Simulation summary

[r2SCAN on r2SCAN+rVV10 geometries] aminated monoclinic HfO2(001) slab with 3.8 NH2 and 3.8 OH per nm², both in bridge sites, C atom (bonded to 3 H and N; one of 8 alike) of intact adsorbed Hf(NMe2)4, areal coverage of 0.95 per square nanometer (remark: the surface is metastable, as it has a lower form; at best metastable, as a reacted form is lower): ground-state Bader charge of C = 0.35 e, final-state partial charge on C from Bader analysis, including the charge of the core hole = -0.77 e, increase in the adsorbate's Bader electron population with the core hole (an overestimate of the charge transfer) = 0.13, range (max − min) of C 1s shifts over like atoms in the initial-state approximation = 0.57 eV
[r2SCAN on r2SCAN+rVV10 geometries] hydroxylated monoclinic ZrO2 (-111) facet with 4.5 μ-OH groups per nm², C atom (in CH3AlCl; bonded to 3 H and Al) of the adsorbed product of the step O-H* + AlMe2Cl → O-AlMeCl* + CH4, areal coverage of 0.75 per square nanometer (remark: the product may have lower forms): ground-state Bader charge of C = -0.75 e, final-state partial charge on C from Bader analysis, including the charge of the core hole = -1.39 e, increase in the adsorbate's Bader electron population with the core hole (an overestimate of the charge transfer) = 0.13